K5AgO2Po [#123]; DFT (PBEsol); electron effective mass: 0.44 m₀
Al2Ge2O7 [#96]; DFT (r2SCAN); D_calc: 4.422 g/cm^3; nearest-neighbor distance averaged over all atoms: 1.786 angstrom; unit-cell edge length a: 6.778 angstrom; cell parameter along the c axis: 10.17 angstrom; average Al-site bond length (7 nearest neighbors): 2.154 angstrom
NbIrPb [#216]; DFT-LDA; atomic volume: 19.9 A^3/atom
Cu2InGa4 [C2/m]; DFT (r2SCAN); unit-cell edge length a: 8.223 angstrom; length of lattice vector b: 5.103 angstrom; cell parameter along the c axis: 6.132 angstrom; D_calc: 7.172 g/cm^3; nearest-neighbor distance averaged over all atoms: 2.536 angstrom; conventional unit cell angle β: 110.4 degrees
YZn2Ga2 [P4/nmm]; SevenNet-0 (machine-learned potential) (remark: without LO-TO splitting); top zone-centre optical mode: 239 cm⁻¹
Fe2MnPd [#225]; SevenNet-l3i5 (machine-learned potential); formation energy from the elements: 0.12 eV/atom
In4Pb [#164]; DFT (r2SCAN); calculated bandgap energy: 0.00 eV
Mn5FeCo6 [Cmmm]; DFT (r2SCAN) (remark: doubtful); spin polarisation in the vicinity of the Fermi level: 55.50 %